crystal & symmetry & method & result \\
\hline
PuSi$_2$ & P6/mmm, hexagonal & r2SCAN & real part of the dielectric function at 633 nm -0.98; imaginary part of the dielectric function at 633 nm 31 \\
RbK2Bi & No. 225 & r²SCAN+rVV10 & formation enthalpy -0.5 eV/atom \\